{"compound": "GeSSe", "space_group": "P3m1", "method": "LDA", "C44 [GPa]": 12.07}
{"compound": "ClH₂Lu", "space_group": "#191", "method": "PBEsol", "C44 [GPa]": 5.57, "ν_H": 0.313}
{"compound": "CNTaTi", "space_group": "#156", "method": "PET-OMAD-S (machine-learned potential)", "C44 [GPa]": 141.4, "ν_H": 0.263, "aggregate compressional wave velocity V_P [km/s]": 6.928, "v_t (polycrystal) [km/s]": 3.929, "θ_D from the mean sound velocity [K]": 593.1}
{"compound": "As₇Ga₃In₄", "space_group": "#160", "system": "R3m order with 29% unlike pairs", "method": "SevenNet-l3i5 (machine-learned potential)", "C44 [GPa]": 21.67}
{"compound": "IrMn₆Pt", "space_group": "#187", "method": "PET-OMat-S (machine-learned potential)", "C44 [GPa]": 120.3}
{"compound": "CdO₁₂PbSb₄", "space_group": "#162", "method": "SevenNet-l3i5 (machine-learned potential)", "C44 [GPa]": 31.88}
{"compound": "AgAl3", "space_group": "Pm-3m", "method": "PBEsol", "C44 [GPa]": 13.87, "ν_H": 0.385, "aggregate compressional wave velocity V_P [km/s]": 5.064, "v_t (polycrystal) [km/s]": 2.188, "θ_D from the mean sound velocity [K]": 289.4}
{"compound": "CN₂Ti₃", "space_group": "#164", "method": "GFN1-xTB (tight binding)", "C44 [GPa]": 107.3, "ν_H": 0.300, "aggregate compressional wave velocity V_P [km/s]": 8.559, "v_t (polycrystal) [km/s]": 4.572, "θ_D from the mean sound velocity [K]": 719.7}